First-principles data

Within PBEsol, the band of the antisymmetric C-H stretch of CH3 bonded to C (2 modes per cell) at the reacting site before the step O-H* + O-Ru(EtCp)* → (O)2Ru* + EtCpH (earlier: Ru(EtCp)(dmpd) binds at O-H and loses dmpd as Hdmpd; dmpd = 2,4-dimethylpentadienyl) on a-SiO2 surface at a coverage of 4.1 OH/nm² (computational cell 1.5 nm² in area) (remark: not checked against measurements; one small patch, and a learned potential made the glass; rough, from few k-points) is found to have an infrared intensity (per cell, summed over both in-plane directions) of 58 km/mol.
Ru(tmm)(CO)3 adsorbed on Al-terminated RuAl(100) precovered with 6.2 CH3 per nm² (1.61 nm² cell, tmm: trimethylenemethane) was studied in rev-vdW-DF2, where its net Bader charge on the adsorbate equals -0.09 e, its work function change on adsorption equals -0.73 eV and its highest harmonic wavenumber of the adsorbate equals 3143 cm-1.
Within B3LYP-D4/C-PCM with no outer waters, [Fe(C2H3O2)3(H2O)3] (solvent: water) (octahedral, sextet, ligand bound by 3 carboxyl O; ligand, in any protonation state: acetate) is found to have a shortest bond length from Fe to the ligand's carboxyl O of 1.972 Å, a longest bond length from Fe to the ligand's carboxyl O of 1.993 Å, a shortest bond length from Fe to water of 2.092 Å and a longest bond length from Fe to water of 2.122 Å.
Cl diffusion along the Σ13 (510)[001] symmetric tilt grain boundary in fcc Cu was studied in RPBE (remark: the same calculation in r2SCAN missed its lab check), where its energy of the substitutional Cl above the most stable state of Cl there equals 0.28 eV, its energy of the pair of substitutional Cl and a vacancy on Cu sites above the most stable state of Cl there equals 0.00 eV and its energy of the Cl interstitial or interstitialcy above the most stable state of Cl there equals 0.45 eV.
The reaction Hf(OCH3)3* + F* + Si(CH3)3(OCH3)(g) → Hf(OCH3)4* + SiF(CH3)3(g) at a top Hf atom (originally bonded to 6 F) on amorphous form of HfF4 (periodic surface cell, 1.39 nm² in area) was studied in HSE06-D3(BJ)//r2SCAN+rVV10 (remark: not checked against measurements; a state may be metastable; one site of one small amorphous model), where its reaction energy of the ligand's uptake equals -0.01 eV.
Within HSE06, a nearest-neighbor In_Ga–V_N pair in gallium(III) nitride (charge 0, spin 1/2, about Cs symmetry, nucleus: N with 4 Ga at 1.94 to 1.96 Å, 1.95 Å from the atom with the most spin, mean of 2 alike) is found to have a net p spin on the atom (in its PAW sphere) of 0.013 electrons.
gaseous GeH(NH2)2 (name: diamidohydridogermanium) was studied in binary-encounter-Bethe (BEB) theory on G0W0 levels//ωB97X-D3(BJ) (remark: not checked against measurements), where its electron energy at the peak of the ionization cross section equals 68 eV.
Within r2SCAN+rVV10, cubic-phase TaN (100) surface, bare before adsorption, with 7.8 × 10¹⁴ H atoms/cm² adsorbed (periodic surface cell, 0.77 nm² in area) (remark: a rebuilt layer, which a real surface needn't reach; from a provisional projection; r2SCAN+rVV10's magnetism here may be an artefact; the starting surface has a lower form) is found to have a mean H-Ta ICOHP (added H bonded to 2 Ta) of -2.51 eV and a mean H-Ta bond order ICOBI (added H bonded to 2 Ta) of 0.37.
A nearest-neighbor S_Si–Sn_Si pair in silicon (charge +1, spin 1/2, about C3v symmetry, nucleus: Si with 3 Si at 2.34 to 2.35 Å and 1 S at 2.41 Å, with the most spin, mean of 3 alike) was studied in HSE06 (remark: probably depends on the cell's size), where its net spin on the atom (in its Voronoi cell) equals 0.119 electrons, its net s spin on the atom (in its PAW sphere) equals 0.004 electrons, its net p spin on the atom (in its PAW sphere) equals 0.040 electrons and its net d spin on the atom (in its PAW sphere) equals 0.001 electrons.
An O atom (bonded to 1 In and 2 Ga; to 1 In, 2 Ga and 1 Zn without the defect; 3.12 Å from the defect) at an O vacancy (charge +2; the missing O was bonded to 1 In, 1 Ga and 2 Zn; nearest metals Zn at 1.9 Å, Ga at 2.2 Å, In at 2.6 Å, Zn at 2.7 Å and Zn at 3.0 Å) in InGaZnO4 in a low-density amorphous state at 4.75 g/cm³ was studied in r2SCAN (remark: not checked against measurements; a learned potential made the glass; includes a lasting rearrangement of the glass; without the cell's charged background, about 0.2 eV higher per unit of positive charge; with the core hole its sign may differ), where its initial-state O 1s binding-energy shift (relative to its element's mean in the defect-free film) equals -0.12 eV and its initial-state O 1s binding-energy shift (relative to the same atom without the defect) equals -0.42 eV.
Intact adsorbed GaBr3 on hydroxylated α-Al2O3(0001) surface with 15.3 bridging OH groups per nm² (coverage = 0.73/nm2) was studied in r2SCAN on r2SCAN+rVV10 geometries, where its shift of the vacuum level by the adsorbate (relative to the adsorbate-free surface) equals 1.13 eV.
Within harmonic transition-state theory on optB88-vdW//rev-vdW-DF2, the reaction Rh(acac)(cod)* → Rh(cyclo[CCH2CH2CHCHCH2CH2CH])(acac)* + H* on Rh(211) precovered with 11.2 H per nm² (1.78 nm² cell, acac: acetylacetonate, cod: 1,5-cyclooctadiene) (remark: the same calculation in rev-vdW-DF2 missed its lab check on clean surfaces' barriers; may be too fast, as any rise to the separated fragments isn't counted) is found to have a log10 of the forward rate constant in s⁻¹ (200 °C) of 12.6, a log10 of the forward rate constant in s⁻¹ (300 °C) of 12.8, a log10 of the forward rate constant in s⁻¹ (400 °C) of 12.8 and a log10 of the reaction probability per collision from the gas (300 °C, if the layer doesn't block it) of 0.0.
The reaction O(surface) + 2 HF(g) → 2 F(surface) + H2O(g) on bare tetragonal SrTiO3(001), TiO2-ended, after 9.9 O per nm² were each replaced by 2 F (periodic surface cell, 1.21 nm² in area) was studied in r2SCAN+rVV10 (remark: not checked against measurements; a rebuilt layer, which a real surface needn't reach; the slab may be too thin), where its mean reaction energy (from zero up to this coverage) equals -2.13 eV and its mean reaction energy (from 7.4 per nm² up to this coverage) equals -1.89 eV.
Within harmonic transition-state theory on r2SCAN+rVV10//rev-vdW-DF2, the reaction Ir(MeCp)(cod)* → Ir(cyclo[CCH2CH2CHCHCH2CH2CH])(MeCp)* + H* on Ir(111) precovered with 5.0 O per nm² (1.61 nm² cell, cod: 1,5-cyclooctadiene) (remark: the same calculation in rev-vdW-DF2 missed its lab check on clean surfaces' barriers; an adsorbate's ring lies on the surface, and has nearly left its metal) is found to have a log10 of the backward rate constant in s⁻¹ (300 °C, per site at unit coverages) of -10.5.
Ti5Si3 (P63/mcm) (Mn5Si3-type structure, in tension along [0001], other stresses relaxed) was studied in PBEsol (remark: not checked against measurements; in r2SCAN an instability sets in before the peak), where its engineering tensile strain at the peak stress equals 22.5 %.
CH3CH2OH* → CH3CHOH* + H* on Ru(0001) already carrying 2.9 × 10¹⁴ PF3/cm² (slab area 1.02 × 10⁻¹⁴ cm² per cell) was studied in harmonic transition-state theory on optB88-vdW//rev-vdW-DF2 (remark: the same calculation in rev-vdW-DF2 missed its lab check on clean surfaces' barriers), where its log10 of the forward rate constant in s⁻¹ (200 °C) equals 5.5, its log10 of the forward rate constant in s⁻¹ (300 °C) equals 6.7, its log10 of the forward rate constant in s⁻¹ (400 °C) equals 7.6 and its log10 of the backward rate constant in s⁻¹ (300 °C, per site at unit coverages) equals 6.5.